{"formula": "Rh3 Tl4", "sg": "R-3m, No. 166", "xc": "PET-OMat-S (machine-learned potential)", "polycrystalline shear modulus in the Voigt-Reuss-Hill approximation [GPa]": 27.17, "Hill-averaged Young's modulus [GPa]": 73.81, "single-crystal elastic constant C11 [GPa]": 125.7, "single-crystal elastic constant C12 [GPa]": 74.98, "single-crystal elastic constant C13 [GPa]": 65.44, "single-crystal elastic constant C33 [GPa]": 120.0}
{"formula": "TiNi2Si3", "sg": "R3m", "case": "at 1.5 GPa", "xc": "r2SCAN", "mean density of states in a window of roughly ±0.2 eV centred on E_F [states/eV per atom]": 0.224}
{"formula": "Nb1 Sb1", "sg": "P2_13, No. 198", "xc": "TM", "mean density of states in a window of roughly ±0.2 eV centred on E_F [states/eV per atom]": 0.780}
{"formula": "LaRh2O6", "sg": "P-31m", "case": "-2.4% biaxial strain in the (10-10) plane", "xc": "MACE-MPA-0 (machine-learned potential)", "strain energy per atom [meV per atom]": 9.243, "mean in-plane normal stress in the tension-positive convention [GPa]": -4.513}
{"formula": "Au1 Ga3 Zr2", "sg": "R-3m, No. 166", "case": "(11-20) in-plane biaxial strain of +1.2%", "xc": "MGGAC", "mean density of states in a window of roughly ±0.2 eV centred on E_F [states/eV per atom]": 0.494}
{"formula": "Bi2 Cl8 S2 Zn3", "sg": "C2/m, No. 12", "xc": "PBEsol+D3(BJ)", "conduction-band effective mass [m_e]": 0.70}
{"formula": "Bi2 Co1 La4", "sg": "P2_1/m, No. 11", "xc": "SevenNet-l3i5 (machine-learned potential)", "remark": "doubtful: it relaxed to a cell whose proportions differ from the given one's by over 8%", "formation energy [eV/atom]": -0.65}
{"formula": "PtV2S6", "sg": "C2/m", "case": "+2% uniaxial strain along [010]", "xc": "PBEsol+DMFT", "maximum dynamically screened moment of a d shell in the paramagnetic state [μB]": 0.091, "largest instantaneous d-shell magnetic moment [μB]": 1.751, "QP mass enhancement": 1.073}
{"formula": "C1 Se2", "sg": "P6_3/mmc, No. 194", "xc": "TPSS", "remark": "doubtful: it includes the strain energy of another functional's geometry", "relative total energy (Cmce phase taken as zero) [meV per atom]": 894.3}
{"formula": "Ge1 Nb4 Si3 W2", "sg": "Immm, No. 71", "xc": "HISS", "calculated E_g [eV]": 0.00}
{"formula": "Cr5 Rb1 S8", "sg": "C2/m, No. 12", "case": "(001) in-plane biaxial strain of +1%", "xc": "PBEsol", "largest atomic spin magnetic moment [μB]": 2.656, "strain energy per atom [meV per atom]": 1.496, "mean in-plane normal stress in the tension-positive convention [GPa]": 1.316}
{"formula": "Sn2H2Cl4", "sg": "P21/c", "xc": "r2SCAN+rVV10", "remark": "doubtful", "harmonic mean of the directional hole effective masses [m_e]": 2.216}